## polar orthorhombic hafnium(IV) oxide (Pca2₁), F-Si pair (FO–SiHf), charge 0, spin 1/2, on the O site with 3 Hf at a mean 2.10 Å, about C1 symmetry, nucleus: Si with 3 O at 1.69 to 1.72 Å, part of the defect and with the most spin
PBEsol on HSE06 geometries results
remark: this charge is never the stable one; the electron may be partly the host's own
spin-up minus spin-down electron count in the atom's Voronoi cell: 0.556 electrons

## 4H-carborundum, Ir in an interstitial position (Irᵢ), 4H polytype, charge +2, spin 1/2, about Cs symmetry, nucleus: Ir with 6 C at 2.17 to 2.36 Å and 5 Si at 2.18 to 2.63 Å, part of the defect and with the most spin
PBEsol on HSE06 geometries results
remark: this charge is never the stable one; sensitive to the k-mesh
spin-up minus spin-down electron count in the atom's Voronoi cell: 0.369 electrons